[DFT-HSE06] three-coordinated O vacancy next to the Sr dopant in HfO2 (Δμ(O) = −3.9 eV): optical trap depth E_opt for the first electron = 2.75 eV, effective electron correlation energy U = 0.938 eV, binding energy E_bind = 1.79 eV